Computed values

Calculations on GaSb (Pa$\bar{3}$) with PET-OMAD-S (machine-learned potential) yield a volume per atom of 26.0 Å³ per atom.
Calculations on K$_{3}$Sb$_{2}$Cl$_{9}$ (P321) with optB88-vdW yield an electron effective mass of 0.97 m0.
With DFT-PBE, we obtain for a free-standing 2D crystal of CrCl$_{3}$ a lowest zone-center optical phonon frequency (negative if imaginary) of 106.7 1/cm.
Calculations on RuIr$_{3}$O$_{8}$ (R$\bar{3}$) with MACE-MPA-0 (machine-learned potential) yield a volume per atom of 10.1 Å³ per atom.
With optB88-vdW, we obtain for SiAl$_{5}$ (C2/m) (remark: doubtful: it includes the strain energy of another functional's geometry) an E$_{f}$ of 0.10 eV per atom.
With PBE+D3(BJ), we obtain for AlBP$_{2}$ (P$\bar{6}$m2) a volume per atom of 19.3 Å³ per atom.
Calculations on GaAlNP (Pmm2) (+1% biaxial strain in the (001) plane) with PET-MAD-S 1.6 (machine-learned potential) yield a volume per atom of 15.2 Å³ per atom.
Calculations on MoZrV2Si4 (Pmm2) with DFT-r2SCAN yield a N(E) within ~0.2 eV of E$_{F}$ of 0.566 states/eV per atom.
With DFT-PBEsol, we obtain for ordered GeS$_{0.5}$Se$_{0.5}$ (P4/mmm) a volume per atom of 20.3 Å³ per atom.
With DFT-PBE, we obtain for KBiO$_{3}$ (Pm$\bar{3}$m) (constrained to the KNbO$_{3}$ lattice) a v$_{L}$ (polycrystal) of 6.631 km/s, a speed of sound (shear waves, polycrystal) of 3.653 km/s and a Debye temperature from elastic constants of 514.9 K.
Calculations on GeS (P6$_{3}$mc) with DFT (LDA) yield a calculated E$_{gap}$ of 0.38 eV. In experiments on GeS (phase not stated), the band gap is 1.65 eV (indirect, bulk).
Calculations on Sr$_{2}$RuNbO$_{6}$ (I4/m) (-1% (001) biaxial strain) with DFT-PBE yield a magnetization M of 0.10 μ_B/atom.
Calculations on CsAuBr2Cl (Cm) (+3.38% shear strain between [100] and [010]) with DFT-PBEsol yield an average nearest-neighbour interatomic distance of 2.681 angstrom, a shortest bond length from Cs to its first coordination sphere of 3.724 angstrom and a maximum distance from Cs to its first-shell neighbors of 3.923 angstrom.
Calculations on ordered NiGe$_{0.5}$Si$_{0.5}$ (P2$_{1}$/m) with SevenNet-0 (machine-learned potential) yield a lowest zone-center optical phonon frequency (negative if imaginary) of 59.62 1/cm.
Calculations on CsCl-type SiRu (Pm-3m) with AM05 yield a volume per atom of 12.3 Å³ per atom.
Calculations on MnCo (Pm$\bar{3}$m) (+1.5% (111) biaxial strain) with MEAM (force field) yield a strain-induced change in total energy of 5.086 meV/atom and a mean biaxial stress (tension positive) of 4.686 GPa.